SrMoO4 (C2/m) / r2SCAN + spin-orbit coupling / valence spin splitting: 0.00 meV / valence spin splitting coefficient α: 0.00 eV Å / conduction spin splitting: 0.00 meV / conduction spin splitting coefficient α: 0.00 eV Å
PbGeTe2 (R-3m) / r2SCAN + spin-orbit coupling / valence spin splitting: 0.00 meV / valence spin splitting coefficient α: 0.00 eV Å / conduction spin splitting: 0.00 meV / conduction spin splitting coefficient α: 0.00 eV Å
RbSrTaS4 (P21/m) / r2SCAN + spin-orbit coupling / valence spin splitting: 0.00 meV / valence spin splitting coefficient α: 0.00 eV Å / conduction spin splitting: 0.00 meV / conduction spin splitting coefficient α: 0.00 eV Å
KHfO(AsO4) (C2/c) / r2SCAN + spin-orbit coupling / valence spin splitting: 0.00 meV / valence spin splitting coefficient α: 0.00 eV Å / conduction spin splitting: 0.00 meV / conduction spin splitting coefficient α: 0.00 eV Å
In2PoSe2 (I4_1md) / r2SCAN + spin-orbit coupling / valence spin splitting: 4 meV / valence spin splitting coefficient α: 0.21 eV Å / conduction spin splitting: 150 meV / conduction spin splitting coefficient α: 1.9 eV Å
Na2HgGeS4 (I-4) / r2SCAN + spin-orbit coupling / valence spin splitting: 0.00 meV / conduction spin splitting: 0.00 meV
C6H4N2Se (P21/c) / r2SCAN + spin-orbit coupling / valence spin splitting: 0.00 meV / valence spin splitting coefficient α: 0.00 eV Å / conduction spin splitting: 0.00 meV / conduction spin splitting coefficient α: 0.00 eV Å
La2ZnTi3O10 (I-4m2) / r2SCAN + spin-orbit coupling / valence spin splitting: 0.00 meV / conduction spin splitting: 0.00 meV
PtGeS4 (P2/m) / r2SCAN + spin-orbit coupling / valence spin splitting: 0.00 meV / valence spin splitting coefficient α: 0.00 eV Å / conduction spin splitting: 0.00 meV / conduction spin splitting coefficient α: 0.00 eV Å
C12H13B2N (P-1) / r2SCAN + spin-orbit coupling / valence spin splitting: 0.00 meV / valence spin splitting coefficient α: 0.00 eV Å / conduction spin splitting: 0.00 meV / conduction spin splitting coefficient α: 0.00 eV Å
RbKGeSe3 (P-1) / r2SCAN + spin-orbit coupling / valence spin splitting: 0.00 meV / valence spin splitting coefficient α: 0.00 eV Å / conduction spin splitting: 0.00 meV / conduction spin splitting coefficient α: 0.00 eV Å
Cs2SiO2(OH)2 (P-1) / r2SCAN + spin-orbit coupling / valence spin splitting: 0.00 meV / valence spin splitting coefficient α: 0.00 eV Å / conduction spin splitting: 0.00 meV / conduction spin splitting coefficient α: 0.00 eV Å